Simulation summary

tetragonal Mn2CuGa(212) surface (space group P4/mmm) | r²SCAN | γ_surf 1.54 J/m²
orthorhombic V6Fe12Ga5Ge(110) surface (space group Pmmm) | r²SCAN | γ_surf 2.40 J/m²